DFT results

PdNi3Ge4 [Pm] (at 4.5 GPa) was studied in PBE, where its cell volume per atom equals 14.0 Å3/atom.